ZrNbAlC(11-20) surface (P-3m1), 8.0-Å-thick slab by r2SCAN meta-GGA → D(E) averaged from about 0.2 eV below to about 0.2 eV above E_F 0.604 states/eV per atom
Ti2PdS6 (P-1), atomically thin sheet, 2L by r²SCAN+D3(BJ) → energy of cleavage 0.5 J m-2
Hf5TiSi6 (C2) by r2SCAN meta-GGA → D(E) averaged from about 0.4 eV below to about 0.4 eV above E_F 0.316 states/eV per atom, G_VRH 100.9 GPa, Hill Young's modulus E_H 249.8 GPa, E_mix (ref. TiSi and HfSi, both Cmcm) 12.02 meV per atom, polycrystalline Poisson's ratio ν (Hill average) 0.238, isotropic aggregate V_P 5.626 km s⁻¹
CrPd2O6, atomically thin sheet by PBEsol+U → computed max. energy gap near E_F 0.304 eV, computed HOMO-LUMO energy gap ΔE_HL 0.069 eV
W5Si3 (C2/c), Ag-on-W substitution (Ag_W) (15-fold site), 1 in every 20 substituted by r2SCAN meta-GGA → D(E) averaged from about 0.4 eV below to about 0.4 eV above E_F 0.516 states/eV per atom
Al5PAsSb3 (R3m), Si substituting for Al (next to 3 P and 1 Sb), 1 in 20 by r2SCAN meta-GGA → lattice parameter along the a axis 4.209 Å, lattice parameter c 51.25 Å, average distance from the dopant site to its 4 nearest neighbors 2.529 Å, relative variation of the volume per atom -0.072 %
CuNb2Se6, atomically thin sheet by DFT (PBEsol) → D(E) averaged from about 0.4 eV below to about 0.4 eV above E_F 0.354 states/eV per atom
Zr2WVC4(11-20) surface (R3m), 7.9-Å-thick slab by HSE12s → work function Φ 3.5 eV
Ti2As, (001) film, about 14 Å thick by DFT (PBEsol) → lattice parameter along the a axis 3.631 Å, mean distance to the closest neighbouring atom 2.582 Å, geometric thickness (center to center of the outermost atoms) 11.50 Å
TiNbAl (P6_3/mmc) by DFT (PBEsol) → D(E) averaged from about 0.2 eV below to about 0.2 eV above E_F 0.453 states/eV per atom, G_VRH 81.40 GPa, Hill Young's modulus E_H 206.3 GPa, elastic constant C11 267.8 GPa, elastic constant C12 110.0 GPa, elastic constant C13 63.96 GPa
W3MoSe6Te2 (Imm2) by HSE06 hybrid DFT → computed max. energy gap near E_F 1.134 eV, computed HOMO-LUMO energy gap ΔE_HL 1.134 eV
MgCu6O8 (Fm-3m), neutral missing O atom (V_O), 30-atom supercell, referenced to the pure elements by r2SCAN meta-GGA → E_form 2.1 eV